Formula	Symmetry	Case	Functional	Remark	A_iso(⁶⁹Ga) [MHz]	Axial hyperfine coupling constant b of ⁶⁹Ga (with A∥ = a + 2b) [MHz]
wurtzite GaN	P63mc, no. 186	Li_Ga–H_i complex, charge 0, spin 1/2, about Cs symmetry, nucleus: Ga with 4 N at 1.94 to 1.95 Å, 3.53 Å from the atom with the most spin	HSE06	the isotropic part lacks core polarization	-12.2	0.47